Simulation summary

Task: estimate the DFT-PBEsol result for Ta lattice sites left vacant at random in Si2 Ta1 (P6_222) (5.8 defects per 100 lattice sites, i.e. 17% of the Ta sublattice).
Answer: typical distance from Ta to the nearest Ta 3.17 Å, typical distance from Ta to the nearest Si 2.58 Å and typical distance from Si to the nearest Si 2.53 Å